{"compound": "Mo-decorated Σ3 (111)[1-10] STGB of BCC W", "system": "substituted for W, areal solute concentration 2.87 atoms/nm²", "method": "LAK + Landauer transport", "remark": "the same calculation in r2SCAN missed its lab check on pure metals' clean boundaries; may not be converged", "specific resistance added to the clean boundary's [fΩ m²]": 0.010, "specific resistance [fΩ m²]": 1.68, "mean electron reflection probability [%]": 55.4, "Landauer conductance per area [×10¹⁵ S/m²]": 0.3289}